{"compound": "otherwise H-covered Si(001)-2×1", "system": "band of the bend of GeH bonded to Ge and two Si (2 modes per cell) at the reacting site after the step AsH3(g) → AsH2* + H* (at the two atoms of one dimer (bare Ge and bare Ge)), 2.4 nm² cell", "method": "r2SCAN+rVV10", "remark": "not checked against measurements; this method's intensities are noisy on Si and Ge, and weak ones by twofold or more; the product may have lower forms", "out-of-plane IR intensity per cell [km/mol]": 0.3}
{"compound": "β-Si3N4(0001) with 6.0 NH2/nm² and 6.0 NH/nm²", "system": "band of the Si-N stretch of NH2 bonded to Si (mixed with the motion of the slab's own bonds; one mode per cell) at the reacting site after the step N-MoF5* + NH3 → N-MoF4(NH2)* + HF (earlier: MoF6 binds at N-H and loses F as HF; one surface proton had also moved), 1.5 nm² cell", "method": "rev-vdW-DF2", "remark": "not checked against measurements; the product may have lower forms; less sure, as it couples to atoms that were held", "out-of-plane IR intensity per cell [km/mol]": 15}
{"compound": "hydroxylated m-HfO2(-111) with 2.3 terminal and 2.3 bridging OH groups per nm²", "system": "band of the bend of OH bonded to two Hf (the higher in wavenumber of 2 such; 2 modes per cell) at the reacting site before the step O-H* + MoO2Cl2 → O-MoO2Cl* + HCl, 1.3 nm² cell", "method": "r2SCAN+rVV10", "remark": "not checked against measurements", "out-of-plane IR intensity per cell [km/mol]": 2.0}
{"compound": "SiO2 (amorphous, surface OH: 4.1 nm⁻²)", "system": "band of the Si-O stretch of OH bonded to Si (mixed with the motion of the slab's own bonds; the higher in wavenumber of 2 such; one mode per cell) at the reacting site before the step O-H* + SiHCl3 → O-SiHCl2* + HCl, 1.5 nm² cell", "method": "GGA-PBEsol", "remark": "not checked against measurements; one small patch, and a learned potential made the glass", "out-of-plane IR intensity per cell [km/mol]": 52}
{"compound": "hydroxylated α-Al2O3(0001), with 15.3 bridging OH per nm²", "system": "band of the rock of SiH2 bonded to Cl and O (mixed with the twist of SiH2 bonded to Cl and O; one mode per cell) at the reacting site after the step O-H* + SiH2Cl2 → O-SiH2Cl* + HCl, 1.4 nm² cell", "method": "GGA-PBEsol", "remark": "not checked against measurements; the product may have lower forms; rough, from few k-points", "in-plane IR intensity per cell (x + y) [km/mol]": 170}